formula	space group	method	mean Mo–neighbor distance (12 nearest neighbors) [Å]	mean Ta–neighbor distance (12 nearest neighbors) [Å]
Ta₅MoIr₆	No. 6	r²SCAN	2.796	2.822